compound & system & functional & remark & result \\
\hline
low-density amorphous InGaZnO4 (4.75 g/cm³) & O atom (neighbours Ga at 1.77 Å (which has 4 O), Ga at 1.79 Å (4 O); 2.46 Å from the defect) at an O vacancy (charge 0; the missing O was bonded to 1 In, 2 Ga and 1 Zn; nearest metals Ga at 1.6 Å, In at 2.1 Å, Ga at 2.2 Å, Zn at 2.5 Å and Ga at 2.9 Å) & r²SCAN & such values missed their lab check; a learned potential made the glass & ¹⁷O quadrupolar coupling constant C_Q -5.67 MHz; asymmetry parameter η of the electric field gradient tensor 0.37 \\
amorphous In-Ga-Zn-O (In:Ga:Zn = 3:1:2) & O atom (bonded to 3 In and 1 Zn at 2.12 to 2.24 Å), defect-free, quenched sample 7 & HSE06 on r²SCAN geometries & such values missed their lab check; a learned potential made the glass & ¹⁷O quadrupolar coupling constant C_Q -3.15 MHz \\